First-principles data

| Formula | Space group | System | Functional | Remark | Result |
|---|---|---|---|---|---|
| Sc3TaNb2C6 | C2/m | (010) surface, 14.3 Å film | HSE06 | doubtful: it includes the strain energy of another functional's geometry | γ_surf 3.20 J m⁻² |
| NiCu2Al | R3m | (11-20) surface, 6.5 Å film | r2SCAN | - | N(E) within ~0.2 eV of EF 0.557 states/eV per atom |
| orthorhombic ordered Ir₄Mg₂.₅Cd₀.₅Si | Amm2, no. 38 | - | r2SCAN-L | doubtful: it includes the strain energy of another functional's geometry | formation energy per atom -0.42 eV per atom |
| NiAs-type aluminium phosphide | P6₃/mmc, no. 194 | Te-on-P substitution, site fraction 1/18 | PET-MAD-S 1.6 (machine-learned potential) | - | ΔE_sub 0.34 eV |